Simulation summary

We ran r2SCAN+U on orthorhombic Mo2FeNiSr2Ba2O12 (Pmmm) and found that its magnetic moment is 0.0 μ_B/atom.
We ran HSE06 hybrid DFT on monoclinic ZnBeSi2As4 (Pc) and found that its magnetic moment is 0.0 μ_B/atom.
When rhombohedral AgLiF6 (R-3) is calculated with r2SCAN+rVV10, the magnetic moment is 0.0 μ_B/atom.
We ran r2SCAN+rVV10 on TlSc3(BO3)4 (R32) and found that its magnetic moment is 0.0 μ_B/atom.
When orthorhombic PtNi2 (Immm) is calculated with r2SCAN meta-GGA, the magnetic moment is 0.7 μ_B/atom.
We ran DFT (PBEsol) on Ba26TmO26N (Fm-3m) (remark: 4f moments left out) and found that its magnetic moment is 0.0 μ_B/atom.
We ran r2SCAN meta-GGA on Tl2BiO(BO3) (P-1) and found that its magnetic moment is 0.0 μ_B/atom.
When Cs3Ga2AlTe6 (I4/mcm) is calculated with r2SCAN+rVV10, the magnetic moment is 0.0 μ_B/atom.
We ran r2SCAN+D4 on tetragonal Pr7O8Te2 (I4mm) (remark: 4f moments left out; the magnetic order is undecided) and found that its magnetic moment is 0.0 μ_B/atom.
We ran r2SCAN meta-GGA on tetragonal CoFe3Sc4 (P4/nmm) and found that its magnetic moment is 0.7 μ_B/atom.
When Cu2NiGe (Pmmn) is calculated with r2SCAN meta-GGA, the magnetic moment is 0.0 μ_B/atom.
We ran r2SCAN+rVV10 on orthorhombic MnBiSbS4 (Cmc2_1) and found that its magnetic moment is 0.0 μ_B/atom.